Simulation summary

| crystal | case | functional | remark | lower limit of the common logarithm of the W(110)-to-SiO2 uptake-rate ratio at 150 °C | lower limit of the common logarithm of the W(110)-to-SiO2 uptake-rate ratio at 250 °C | lower limit of the common logarithm of the W(110)-to-SiO2 uptake-rate ratio at 350 °C | upper bound for the uptake rate on W(110) relative to that on SiO2, as log10, at 150 °C | upper bound for the uptake rate on W(110) relative to that on SiO2, as log10, at 250 °C | upper bound for the uptake rate on W(110) relative to that on SiO2, as log10, at 350 °C |
|---|---|---|---|---|---|---|---|---|---|
| clean W(110) vs. amorphous SiO2 with 4.1 OH/nm² | initial uptake of bis(cyclopentadienyl)dimethylhafnium after the inhibitor aniline (100 Pa; a layer with a one-molecule gap in each cell wherever it stays), precursor gas at 10 Pa | transition-state theory on rev-vdW-DF2//r²SCAN+rVV10 (no better than guessing on published processes) | this method missed its lab check on sticking probabilities; first steps on ideal surfaces, not a film's selectivity; one patch of a glass that a learned potential made; the limits are for a further step that takes 1 s or no time; the slab has a lower form; this approach missed its lab check on selectivity; uptake on W(110) is rough | -7.4 | -9.9 | -11.2 | 0.0 | 0.1 | 0.4 |